DFT results

We ran r2SCAN+D3(BJ) on ordered Ta2.5Nb1.5Pt [Amm2, No. 38] and found that its formation energy per atom is -0.24 eV per atom.
We ran PBE0+SOC on tetragonal copper cadmium germanium selenide (-1.2% biaxial strain parallel to (001)) and found that its calculated lowest direct bandgap is 1.516 eV, its energy difference ΔE with respect to the unstrained lattice is 1.569 meV per atom and its average in-plane stress (tensile positive) is -0.906 GPa. When unstrained Cu2CdGeSe4 (α, stannite type, I-42m) is measured, the band gap is 1.2 eV.
When ordered Sc0.8Ga0.2N [Immm, No. 71] is calculated with optB88-vdW, the calculated lowest direct bandgap is 0.865 eV.
We ran TASK on TiNbGe [Pmm2, No. 25] and found that its calculated band gap E_g is 0.00 eV.
We ran GGA-PBEsol on CaF2-type cobalt disilicide (+1% biaxial strain parallel to (110)) and found that its intrinsic resistivity at 300 K is 9.6 micro-ohm cm. When unstrained CoSi2 (Fm-3m) is measured, the resistivity is 15 μΩ cm (single crystal, 298 K, high residual resistivity from defects).
We ran SCAN on Sc3Ru3Ge2Si [P-62m, No. 189] (remark: doubtful: it includes the strain energy of another functional's geometry) and found that its formation energy per atom is -1.02 eV per atom.
We ran r2SCANh on Cs2HfBr5I [I4mm] (-2% uniaxial strain along [110]) and found that its calculated lowest direct bandgap is 3.777 eV.
When LaLu3O6 [Pmn2_1, No. 31] (-1% biaxial strain parallel to (100)) is calculated with GGA-PBEsol, the static dielectric constant κ is 25.2.
We ran SevenNet-l3i5 (machine-learned potential) on In3BiSb4O12 [P1] and found that its G_Hill is 15.65 GPa, its Young's modulus E in the Hill approximation is 37.82 GPa, its highest zone-center phonon frequency of the computed cell is 665.5 cm-1, its Poisson's ratio from the Hill-averaged bulk and shear moduli is 0.208, its longitudinal acoustic velocity (polycrystalline average) is 2.820 km s⁻¹ and its v_t (polycrystal) is 1.712 km s⁻¹.
When LaFe2Al [R-3m, No. 166] is calculated with PET-OMat-S (machine-learned potential), the lowest optical-branch frequency at the BZ center (negative for an imaginary mode) is 80.21 cm-1.
When ordered Cd0.5Zn0.5Se0.25S0.75 [C2, No. 5] is calculated with LDA, the calculated lowest direct bandgap is 1.000 eV.
When Zr2Fe2Sn [Cmmm, No. 65] is calculated with GGA-PBEsol, the average volume per atom is 17.3 Å^3/atom.